Simulation summary

According to r2SCAN+rVV10, one Mo atom on free-standing monolayer 1H-WSe2 with one W vacancy (where it lands from above) (remark: this method missed its lab check) has a height relative to the layer mid-plane (negative below) of 2.42 Å.

At the PBE0-D3(BJ) level, the gas-phase reaction AlH2(MeCp) → AlH + MeCpH (MeCpH: 1-methylcyclopentadiene) (remark: not checked against measurements) shows a ΔH_rxn at 298 K of 214.8 kJ/mol and a reaction entropy at 298 K and 1 bar of 144 J/(mol K).

At the LAK level, orthorhombic YPdGa in #62 (structure optimized with r2SCAN, axes chosen so that c > a > b) shows an a-axis ρ₀λ figure of merit in the constant-mean-free-path approximation of 13.4 ×10⁻¹⁶ Ω m², a b-axis ρ₀λ figure of merit in the constant-mean-free-path approximation of 13.6 ×10⁻¹⁶ Ω m², a ρ₀λ product along c (constant mean free path approximation) of 26.4 ×10⁻¹⁶ Ω m² and a ratio λ/⟨σ⟩ of mean free path to direction-averaged conductivity (constant λ) of 16.1 ×10⁻¹⁶ Ω m².

At the rev-vdW-DF2 level, the band of the antisymmetric C-H stretch of CH3 bonded to O (the lower in wavenumber of 2 such; 2 modes per cell) at the reacting site after the step Si-H* + Si(nPr)(OMe)3 → Si-Si(nPr)(OMe)2* + MeOH on H/Si(100)-(2×1) at 1 ML coverage (one H on each dimerized Si) (cell covering 1.2 square nanometres) (remark: the product may have lower forms) shows a bond length averaged over the stretching bonds of 1.105 Å.

According to r²SCAN, C hopping between interstitial positions in cubic Mo in #229 (C in 4-fold Mo coordination at the rate-determining saddle point for three-dimensional diffusion) has a closest C-Mo contact of 1.99 Å, a separation of the carbon atom from the closest ideal C-neighboring molybdenum lattice site of 1.76 Å and a jump length λ of the carbon atom of 1.58 Å.

At the r2SCAN-D4//ωB97X-D3(BJ) level, gaseous CF2BrCF2Br (name: 1,2-dibromotetrafluoroethane) (remark: not checked against measurements) shows an adiabatic EA of 1.61 eV and a vertical detachment energy of the anion of 3.04 eV.

At the r2SCAN+rVV10 level, a 3-layer stack of InSe in AbbA CaaC AbbA stacking (registry given bottom first, anions in caps) shows a vertical distance between the adjacent surface atomic planes of layers 1 and 2, counted from the bottom of 3.122 Å and a vertical distance between the adjacent surface atomic planes of layers 2 and 3, counted from the bottom of 3.122 Å.

According to transition-state theory on r2SCAN+rVV10, the reaction Si-CH3 + H2 → Si-H + CH4 of one molecule with one Si-CH3 bond in organosilicate glass (SiCOH) with CH3/Si = 2/3 (Si27C18O45H54 model) (for one 1.84 Å Si–C bond selected for low transition-state energy, attacked Si coordinated by 3 O and 1 C, leaving C by 3 H and 1 Si, at 110°, 111° and 112° to the breaking bond) (remark: not checked against measurements; the glass is a bond-switching model; other bonds change too; may be several orders of magnitude too high; no tunnelling or back reaction) has a log10 of the rate constant in s⁻¹ from the pre-reaction complex at 25 °C of -41.1 and a reaction rate per bond at 25 °C in equilibrium with a gas reservoir at 1 bar (log10 of the value in s⁻¹) of -43.3.

According to transition-state theory on RPBE//r2SCAN+rVV10, the reaction H* + H* → H2(g) (recombinative desorption) at the two atoms of one dimer (Si-H and Si-H) on H-terminated Si(001)-(2×1) with a nearby top-layer P atom (one atom, nearest equivalent site not bonded to the reaction site) (H-free P, 2.36 nm² cell) (remark: r2SCAN+rVV10 missed its lab check on barriers) has a log k (base 10, s⁻¹), 400 °C of -5.1, a log k (base 10, s⁻¹), 600 °C of -0.8, a log k (base 10, s⁻¹), 800 °C of 1.9 and a log k (base 10, s⁻¹), 1000 °C of 3.7.

According to optB88-vdW//rev-vdW-DF2, the CHC(O)O* fragmentation step giving CO2* + CH* on an Rh(211) slab (remark: the same calculation in rev-vdW-DF2 missed its lab check) has an activation energy from the adsorbed reactant of 0.79 eV.

According to r2SCAN+rVV10//rev-vdW-DF2, CH4 on δ-Ni2Si(100), Ni-terminated, in the b < a < c axis setting (remark: the same calculation in rev-vdW-DF2 missed its lab check on binding energies) has an adsorption free energy in the harmonic approximation at 200 °C and 10 Pa of 0.54 eV, an adsorption free energy in the harmonic approximation at 300 °C and 10 Pa of 0.72 eV and an adsorption free energy in the harmonic approximation at 400 °C and 10 Pa of 0.89 eV.

According to r2SCAN + harmonic transition-state theory, V_O near the a-ZrO2/a-SiO2 interface (0.8 Å into the amorphous SiO2 from interface 1, total charge +1, reaction: H in the O vacancy → the vacancy + H on a nearby anion) (remark: one path at one site in one model; only H's modes are counted; no tunnelling; not checked against measurements) has a hydrogen/deuterium rate ratio of the forward reaction at 125 °C of 2.5, a hydrogen/deuterium rate ratio of the forward reaction at 400 °C of 1.9, a kr,H/kr,D at 125 °C of 4.3 and a kr,H/kr,D at 400 °C of 2.5.